Computed values

Q: What does r²SCAN+rVV10 give for orthorhombic H2SiCO (Cmc2_1)?
A: The bulk modulus B is 28 GPa.

Task: estimate the HSE06 hybrid DFT result for triclinic Ga40Ho21Sb2 (P-1).
Answer: atomic volume 20.9 Å3/atom